crystal, system, method, remark, "EB(Zn 2p) − ⟨EB(Zn 2p, defect-free film)⟩ [eV]"
low-density a-InGaZnO4 (ρ = 5.24 g/cm³), "Zn atom (with a share of the trapped electrons; neighbours O at 1.95, 1.99 and 2.03 Å; nearest metal Ga at 2.47 Å; 1.5 Å from the defect) at an O vacancy holding one H (charge -1; as H on metal; the missing O was bonded to 2 Ga and 1 Zn; nearest metals Zn at 1.5 Å, Ga at 1.7 Å, Ga at 2.1 Å, In at 3.3 Å and In at 3.8 Å)", LAK ΔSCF on r2SCAN geometries, "not checked against measurements; a learned potential made the glass; metals trap two of the electrons, and in HSE06 such forms are almost never as stable as charge +1; without the cell's charged background, about 0.2 eV higher per unit of positive charge", -0.50